1. PbHgSn2Se4 in Pmmm: DFT-r2SCAN ΔEf -0.40 eV atom⁻¹